{"compound": "bare θ-TaN(0001), ending in Ta", "system": "surface Ta atom (bonded to 3 N, and to Cl and Hf of the adsorbate; 0.1 Å above the adsorbate-free surface's top heavy atom) beside reacted HfCl4 (split into Cl2Hf (on Ta) and 2 × Cl (on Ta)), coverage 1.12 per nm²", "method": "PBEsol ΔSCF on r²SCAN+rVV10 geometries", "remark": "its lab check passed, but had no case like this; the surface is metastable, as it has a lower form; its calibration, in a metal, may not carry over; other products may be lower", "core-level Ta 4f7/2 binding energy (from the Fermi level, calibrated to one measured line) [eV]": 22.84}
{"compound": "bare Ta(110) surface", "system": "surface Ta atom (bonded to 10 Ta, and to 2 C and O of the adsorbate; level with the adsorbate-free surface's top heavy atom) beside the adsorbed product of the step Mo(CO)6 → Mo(CO)5* + CO*, coverage 0.81 × 10¹⁴ cm⁻²", "method": "RPBE ΔSCF on r²SCAN+rVV10 geometries", "remark": "its lab check passed, but had no case like this; the product may have lower forms", "core-level Ta 4f7/2 binding energy (from the Fermi level, calibrated to one measured line) [eV]": 22.08, "core-level Ta 4f7/2 binding-energy shift (relative to the substrate's own line) [eV]": 0.52}
{"compound": "(OH + H)/Ge(100)-(2×1) (one pair per dimer, all OH on one side of the row)", "system": "Ta atom (in C8H24N4Ta; bonded to 4 N, and to O of the surface) of the adsorbed product of the step O-H* + Ta(NMe2)5 → O-Ta(NMe2)4* + HNMe2, coverage 0.78 × 10¹⁴ cm⁻²", "method": "r²SCAN ΔSCF on r²SCAN+rVV10 geometries", "remark": "its lab check passed, but had no case like this; its calibration, in a metal, may not carry over; the product may have lower forms; less sure for a transition metal in a compound", "core-level Ta 4f7/2 binding energy (from the vacuum level of the adsorbate-free surface, calibrated to one measured line) [eV]": 29.18}
{"compound": "(NH₂ + H)/Si(100)-(2×1) (one pair per dimer, all NH₂ on one side of the row)", "system": "Ta atom (bonded to 5 Cl, and to N of the surface) of intact adsorbed TaCl5, coverage 0.85 × 10¹⁴ cm⁻²", "method": "HSE06 ΔSCF on r²SCAN+rVV10 geometries", "remark": "its lab check passed, but had no case like this; its calibration, in a metal, may not carry over; less sure, as electrons probably drifted into a level that the hole pulls down; less sure for a transition metal in a compound", "core-level Ta 4f7/2 binding energy (from the vacuum level of the adsorbate-free surface, calibrated to one measured line) [eV]": 30.77}
{"compound": "hydroxylated wurtzite ZnO(10-10), with 3.0 terminal OH, 3.0 bridging OH and 3.0 H2O per nm²", "system": "Ta atom (in C8H24N4Ta; bonded to 4 N, and to O of the surface) of the adsorbed product of the step O-H* + Ta(NMe2)5 → O-Ta(NMe2)4* + HNMe2, coverage 0.75 per nm²", "method": "HSE06 ΔSCF on r²SCAN+rVV10 geometries", "remark": "its lab check passed, but had no case like this; its calibration, in a metal, may not carry over; the product may have lower forms; less sure for a transition metal in a compound", "core-level Ta 4f7/2 binding energy (from the vacuum level of the adsorbate-free surface, calibrated to one measured line) [eV]": 29.04}
{"compound": "β-Si3N4(0001) with 6.0 F and 6.0 NH per nm²", "system": "Ta atom (bonded to 5 Cl, and to F of the surface) of intact adsorbed TaCl5, coverage 0.67 per nm²", "method": "HSE06 ΔSCF on r²SCAN+rVV10 geometries", "remark": "its lab check passed, but had no case like this; its calibration, in a metal, may not carry over; less sure, as electrons probably drifted into a level that the hole pulls down; less sure for a transition metal in a compound", "core-level Ta 4f7/2 binding energy (from the vacuum level of the adsorbate-free surface, calibrated to one measured line) [eV]": 32.81}
{"compound": "Ru(0001) surface with a monolayer of hydrogen adsorbed at fcc hollow sites", "system": "Ta atom (in C16H40N4Ta, which has no bond to the surface; bonded to 4 N) of reacted Ta(NtBu)(NEt2)3 (turned into C16H40N4Ta (with H from the slab, with no bond to the surface)), coverage 0.63 × 10¹⁴ cm⁻²", "method": "RPBE ΔSCF on r²SCAN+rVV10 geometries", "remark": "its lab check passed, but had no case like this; its calibration, in a metal, may not carry over; other products may be lower; a charge-transfer final state, so the main line may lie higher; less sure for a transition metal in a compound", "core-level Ta 4f7/2 binding energy (from the Fermi level, calibrated to one measured line) [eV]": 24.63}